Computed values

RPBE run on Au at the Σ7 (321)[1̄11] symmetric tilt grain boundary in bcc Mo, solute coverage of one atom per 0.93 nm² (remark: only its sign in r2SCAN was checked against measurements) finished: Rice-Wang strengthening energy per solute atom (positive = strengthening, negative = embrittling), solute in its most stable site on either fracture surface = -1.26 eV
DFT (PBEsol) run on W at the Σ7 (321)[-111] symmetric tilt grain boundary in fcc Rh, one solute atom per 0.81 nm² (remark: only its sign in r2SCAN was checked against measurements) finished: Rice-Wang strengthening energy per solute atom (positive = strengthening, negative = embrittling), solute in its most stable site on either fracture surface = -0.28 eV
r2SCAN meta-GGA run on In-doped Ir Σ5 (310)[001] symmetric tilt grain boundary (fcc), solute coverage of one atom per 0.94 nm² (remark: only its sign was checked against measurements) finished: Rice-Wang strengthening energy per solute atom (positive = strengthening, negative = embrittling), solute in its most stable site on either fracture surface = -1.54 eV, change in work of separation per area, solute in the most favourable surface site on either side of the fracture = -0.26 J m-2